Relaxed structures from a DFT study of Mg on Si's site next to interstitial F in SiC (P63mc); 4H polytype, on the Si site with 4 C at 1.88 to 1.89 Å

They can include metastable forms, forms that only their symmetry keeps from distorting, and reference structures, such as a clean host or a free molecule. Many lattices were held, and may come from another functional. Learned potentials proposed many of the starting structures, and made any amorphous part.

A supercell with the defect (80 C, 1 F, 1 Mg and 79 Si atoms, charge -1), relaxed in r2SCAN:
161
Lattice="-6.1558 10.6622 0 7.6948 -2.6655 -10.0772 -12.3116 -5.3311 0" pbc="T T T"
Si -4.613 -2.648 -10.073
Si -6.163 -0.007 -10.073
Si -4.62 2.65 -10.075
Si -7.677 2.668 -10.073
F 4.934 -2.841 -9.15
C -6.159 -5.344 -8.197
C -3.081 -5.334 -8.187
C -7.7 -2.669 -8.195
C -4.619 -2.661 -8.186
C -1.544 -2.666 -8.191
C 1.546 -2.666 -8.203
C -9.24 0.005 -8.188
C -6.159 0 -8.186
C -3.077 0.004 -8.191
C 0.005 0 -8.192
C 3.084 -0.004 -8.196
C -10.789 2.666 -8.176
C -7.692 2.668 -8.185
C -4.619 2.665 -8.187
C -1.538 2.676 -8.188
C 1.54 2.67 -8.188
C -6.156 5.333 -8.2
C -3.071 5.345 -8.205
C -0.005 5.354 -8.183
C -1.527 7.992 -7.755
Si -4.621 -6.223 -7.551
Si -6.161 -3.56 -7.573
Si -3.081 -3.557 -7.563
Si 0.002 -3.551 -7.575
Si -7.704 -0.891 -7.567
Si -4.616 -0.885 -7.558
Si -1.539 -0.886 -7.564
Si 1.547 -0.893 -7.567
Si -9.236 1.784 -7.557
Si -6.158 1.779 -7.557
Si -3.076 1.781 -7.561
Si 0.001 1.781 -7.566
Si 3.072 1.775 -7.563
Si -7.694 4.445 -7.56
Si -4.612 4.449 -7.575
Si 1.531 4.445 -7.559
Si -1.537 4.46 -7.562
Si 4.616 -0.823 -7.474
Si -3.134 7.079 -7.481
Si 0.069 7.072 -7.398
C -9.239 -3.559 -5.663
C -6.166 -3.561 -5.681
C -3.08 -3.555 -5.673
C -10.775 -0.893 -5.658
C -7.706 -0.895 -5.677
C -4.618 -0.885 -5.667
C -1.54 -0.886 -5.671
C 1.551 -0.895 -5.674
C -9.227 1.78 -5.656
C -6.157 1.778 -5.669
C -3.077 1.779 -5.67
C 0 1.779 -5.675
C -7.693 4.446 -5.663
C -4.614 4.452 -5.681
C -1.537 4.462 -5.668
C -6.147 7.107 -5.683
C -7.693 -6.203 -5.6
C -10.772 4.441 -5.648
C -3.09 7.102 -5.605
C -12.27 1.759 -5.548
Si -4.631 -2.672 -5.067
Si -1.528 -2.67 -5.067
Si -6.169 -0.005 -5.06
Si 0.012 -0.005 -5.065
Si -4.615 2.678 -5.062
Si -1.538 2.683 -5.064
Si -9.24 -5.326 -5.015
Si -6.147 -5.324 -5.014
Si -7.701 -2.67 -5.045
Si -12.303 -0.017 -4.996
Si -9.236 -0.002 -5.038
Si -3.078 0.003 -5.022
Si -13.843 2.663 -4.993
Si -10.746 2.672 -4.991
Si -7.688 2.669 -5.034
Si 1.536 2.661 -5.036
Si -9.23 5.336 -5.033
Si -6.151 5.335 -5.045
Si -3.08 5.325 -5.02
Si -4.624 8 -5.021
C -7.703 -2.671 -3.157
C -4.649 -2.688 -3.204
C -9.244 -0.001 -3.15
C -6.19 -0.011 -3.193
C 0.033 -0.012 -3.2
C -4.621 2.696 -3.193
C -1.535 2.702 -3.2
C -6.152 5.336 -3.157
C -7.667 7.981 -3.203
C -9.233 -5.331 -3.135
C -10.778 -2.669 -3.145
C -12.31 -0.004 -3.122
C -3.079 0.001 -3.126
C -13.851 2.664 -3.12
C -10.758 2.675 -3.117
C -7.691 2.668 -3.145
C -12.308 5.328 -3.136
C -9.228 5.337 -3.143
C -3.079 5.33 -3.139
C -4.618 8 -3.14
Si -3.081 -1.883 -2.582
Si -4.705 0.938 -2.567
Si -1.445 0.944 -2.58
Si -10.769 -4.446 -2.505
Si -7.692 -4.444 -2.512
Si -12.312 -1.775 -2.5
Si -9.238 -1.78 -2.517
Si -6.159 -1.778 -2.538
Si -13.852 0.883 -2.502
Si -10.772 0.891 -2.503
Si -7.706 0.886 -2.514
Si -3.077 3.549 -2.529
Si -15.393 3.556 -2.503
Si -12.308 3.554 -2.5
Si -9.222 3.564 -2.5
Si -6.151 3.565 -2.514
Si -10.774 6.218 -2.508
Si -7.684 6.225 -2.513
Si -4.618 6.221 -2.514
Si -6.161 8.891 -2.529
Mg -3.079 0.003 -0.806
C -1.289 1.038 -0.789
C -9.242 8.604 -0.792
C -4.833 1.01 -0.747
C -10.729 -4.45 -0.611
C -9.236 -1.777 -0.624
C -6.157 -1.778 -0.645
C -12.293 -1.733 -0.609
C -13.857 0.887 -0.614
C -10.779 0.904 -0.616
C -7.738 0.882 -0.621
C -12.32 3.541 -0.612
C -3.076 3.55 -0.637
C -15.389 3.555 -0.613
C -9.228 3.562 -0.613
C -6.159 3.585 -0.62
C -13.838 6.217 -0.621
C -10.797 6.182 -0.615
C -7.667 6.204 -0.615
C -4.614 6.225 -0.622
C -6.162 8.894 -0.634
Si -10.774 -2.668 -0.003
Si -7.689 -2.662 -0.013
Si -9.251 0.002 -0.002
Si -6.161 0.016 -0.036
Si 0.001 0.025 -0.027
Si -10.768 2.673 0.001
Si -7.688 2.665 -0.007
Si -4.63 2.655 -0.032
Si -1.516 2.659 -0.038
Si -9.228 5.341 -0.004
Si -6.154 5.334 0
Si -3.083 5.321 -0.008
Si -10.758 7.982 -0.045
Si -7.717 7.995 -0.032
Si -4.628 8.005 -0.004
